Calculated properties

rev-vdW-DF2 predicts that adsorbed Ru(cyclo-CH2CHCHCHCHCH) on the (10-11) facet of ruthenium (remark: this method missed its lab check) has an E_f [reference phases: Ru(s), CH4(g), H2(g)] of 4.82 eV.